r²SCAN+rVV10 run on MoCd15Hg8Se16S8 (P1) finished: shear modulus = 12 GPa, Young's modulus = 33 GPa
r²SCAN run on Ni7Zn2Ga3 (Fmmm) finished: shear modulus = 73 GPa, Young's modulus = 193 GPa
r²SCAN+rVV10 run on AuBe7Cd32Te40 (I-4) finished: shear modulus = 14 GPa, Young's modulus = 39 GPa
r²SCAN run on Ga24AuB7N32 (P1) finished: shear modulus = 111 GPa, Young's modulus = 281 GPa
r²SCAN run on Fe3TiO8 (Immm) finished: shear modulus = 79 GPa, Young's modulus = 204 GPa
r²SCAN run on PdSbO4 (I41md) finished: shear modulus = 67 GPa, Young's modulus = 179 GPa
r²SCAN+rVV10 run on Sc2SiSe (Cmcm) finished: shear modulus = 65 GPa, Young's modulus = 159 GPa
r²SCAN run on Pt4Sc5Ge6 (Immm) finished: shear modulus = 63 GPa, Young's modulus = 164 GPa